Crystal, Case, Functional, Remark, Energy barrier to attain the tetragonal phase [meV per formula unit]
"Pca2₁ ZrO₂ with 9.38% Cd on cation sites, compensated by vacancies on 4.69% of O sites", "σ = 0, Zr₂₉Cd₃O₆₁ SQS (one configuration), homogeneous P reversal through P4_2/nmc", HSE06 on r²SCAN+rVV10 geometries, not checked against measurements; the polar phase is strongly distorted; the tetragonal structure is distorted; the reversed state isn't stable, 4.6